Simulation summary

PET-MAD-S 1.6 (machine-learned potential) gives ZnCdSSe (Pmm2) (-0.8% axial strain in the [001] direction) a lowest optical phonon at the zone centre (negative if imaginary) of 63.23 cm⁻¹.
PBEsol gives SnAl4SiO10 (Amm2) a lowest optical phonon at the zone centre (negative if imaginary) of 144.5 cm⁻¹.
PET-MAD-S 1.6 (machine-learned potential) gives SbBP2 (P3m1) a lowest optical phonon at the zone centre (negative if imaginary) of 140.4 cm⁻¹.
PET-MAD-S 1.6 (machine-learned potential) gives Sc3Y2N5 (C2/m) a lowest optical phonon at the zone centre (negative if imaginary) of 148.8 cm⁻¹.
SevenNet-0 (machine-learned potential) predicts that LuGaO3 (R-3) has a lowest optical phonon at the zone centre (negative if imaginary) of 112.7 cm⁻¹.
revPBE+D3(BJ) gives SrSn2As2 (R-3m) (-0.8% biaxial strain in the (0001) plane) a lowest optical phonon at the zone centre (negative if imaginary) of 71.38 cm⁻¹.
PBE predicts that Ti2PbCaO6 (P4mm) (10 GPa) has a lowest optical phonon at the zone centre (negative if imaginary) of 28.95 cm⁻¹, a mean electronic relative permittivity of 6.818 and a long-wavelength refractive index (mean over directions) of 2.611.
PET-OMAD-S (machine-learned potential) gives D019 YAl3 (P63/mmc) (-3.6% biaxial strain in the (0001) plane, other dimensions held) a lowest optical phonon at the zone centre (negative if imaginary) of 128.0 cm⁻¹.
PBEsol gives TiZrBa2O6 (Fm-3m) (+1.5% axial strain in the [110] direction) a lowest optical phonon at the zone centre (negative if imaginary) of 85.59 cm⁻¹.
LDA gives MnCl2 (R-3m) (at the lattice parameters of CoCl2) a lowest optical phonon at the zone centre (negative if imaginary) of 160.5 cm⁻¹.
MACE-MPA-0 (machine-learned potential) gives TaInPb2O6 (I4/m) a lowest optical phonon at the zone centre (negative if imaginary) of -79.38 cm⁻¹.
PBEsol gives AlInScN3 (P3m1) (biaxial ε∥ = +0.5%, (0001) plane) a lowest optical phonon at the zone centre (negative if imaginary) of 131.0 cm⁻¹, a mean electronic relative permittivity of 8.259, a long-wavelength refractive index (mean over directions) of 2.874 and a birefringence (extraordinary less ordinary index) of -0.014.
r2SCAN gives Li2Mg (Fd-3m) (biaxial ε∥ = +1%, (001) plane) a lowest optical phonon at the zone centre (negative if imaginary) of 46.62 cm⁻¹.
MACE-MPA-0 (machine-learned potential) gives Sn2GeSi (Pmm2) a lowest optical phonon at the zone centre (negative if imaginary) of 52.90 cm⁻¹.
PBEsol predicts that AlInN2 (Pmc2_1) has a lowest optical phonon at the zone centre (negative if imaginary) of 92.77 cm⁻¹.
SevenNet-l3i5+D3(BJ) (machine-learned potential) predicts that Zr3HfO8 (I-42m) (3 GPa) has a lowest optical phonon at the zone centre (negative if imaginary) of 78.36 cm⁻¹.